Calculated properties

* tetragonal CaTiO₃ perovskite, ε_[110] = -1.5%, uniaxial: rigid-ion Morse (force field) strain energy 1.781 meV per atom, σ (uniaxial, tension positive) -3.421 GPa
* C₈H₁₀N₂ (P2₁/c), at a pressure of 2 GPa: r²SCAN+D3(BJ) m_h* (harmonic average over directions) 1.424 m_0